DFT results

At the LC-ωPBE level, a silicon dangling bond back-bonded to three oxygen atoms near the interface of SiO2 with Si0.5Ge0.5(001) coherently strained to Si (3.6 Å into the amorphous SiO2 from interface 2, total charge 0, reaction: Si• + HF → Si-F + H) (remark: one path at one site in one model; not checked against measurements) shows a reaction energy from separated reactants to separated products of -1.07 eV.

According to RPBE, an N dangling bond (backed by two Si) near the interface of Si3N4 on the polar faces of GaN (2.7 Å into the amorphous Si3N4 from interface 1, the Ga face, (0001), of GaN against Si3N4, total charge 0, reaction: N• + H2 → N-H + H) (remark: one path at one site in one model; not checked against measurements) has a reaction energy from separated reactants to separated products of 0.26 eV.

According to DFT-HSE06, an interfacial Ge dangling bond (Si₂Ge back-bonds) at SiO2 on unstrained Si0.25Ge0.75(001) (1.4 Å into the Si0.25Ge0.75 from interface 1, total charge 0, reaction: Ge• + HF → Ge-F + H) (remark: one path at one site in one model; not checked against measurements) has a reaction energy from separated reactants to separated products of 1.39 eV.

At the LC-ωPBE level, a Ga dangling bond back-bonded to three As atoms near the HfO2/GaAs(110) interface (1.0 Å into the GaAs from interface 2, the lower (110) face of GaAs against HfO2, total charge 0, reaction: Ga• + H2 → Ga-H + H) (remark: one path at one site in one model; not checked against measurements) shows a reaction energy from separated reactants to separated products of 1.21 eV.

According to HISS, a Si dangling bond (backed by three Si, a centre of the Pb family) near the interface of SiO2 on a Si(001) substrate (0.9 Å into the Si from interface 1, total charge 0, reaction: Si• + H2 → Si-H + H) (remark: one path at one site in one model; the same calculation in HSE06 missed its lab check) has a reaction energy from separated reactants to separated products of 0.99 eV.

According to DFT-r2SCAN, a Ge dangling bond (backed by two Ge and one O) near the interface of HfO2 on Ge(001) (0.4 Å into the Ge from interface 2, the lower (001) face of Ge against HfO2, total charge 0, reaction: Ge• + HF → Ge-F + H) (remark: one path at one site in one model; may include a change elsewhere in the stack; not checked against measurements) has a reaction energy from separated reactants to separated products of 1.48 eV.

According to LC-ωPBE, an interfacial Si dangling bond with two Si and one Ge neighbours at HfO2/SiO2 on Si0.5Ge0.5(001) coherently strained to Si (0.5 Å into the Si0.5Ge0.5 from interface 1, the upper (001) face of Si0.5Ge0.5 against SiO2, total charge 0, reaction: Si• + H2 → Si-H + H) (remark: one path at one site in one model; the bonds that change differ from those named; the same calculation in HSE06 missed its lab check) has a reaction energy from separated reactants to separated products of 0.93 eV.

According to HISS, trivalent Si center back-bonded to two Si atoms and one O atom near the Si(001)/Al2O3 interface (0.6 Å into the Si from interface 2, the lower (001) face of Si against Al2O3, total charge 0, reaction: Si• + HF → Si-F + H) (remark: one path at one site in one model; an end point may not be fully relaxed; not checked against measurements) has a reaction energy from separated reactants to separated products of -0.24 eV.

At the LC-ωPBE level, a Si dangling bond (backed by three Si) near the interface of HfO2 on Si(001) (0.6 Å into the Si from interface 1, the upper (001) face of Si against HfO2, total charge 0, reaction: Si• + HF → Si-F + H) (remark: one path at one site in one model; an end point may not be fully relaxed; not checked against measurements) shows a reaction energy from separated reactants to separated products of 0.44 eV.

At the LC-ωPBE level, a threefold-coordinated Ga with a dangling bond, bonded to two As and one O, near the interface of Al2O3 on the Ga-terminated GaAs(001) surface (0.5 Å into the GaAs from interface 2, the lower cation-terminated (001) face of GaAs against Al2O3, total charge 0, reaction: Ga• + H2 → Ga-H + H) (remark: one path at one site in one model; not checked against measurements) shows a reaction energy from separated reactants to separated products of 1.07 eV.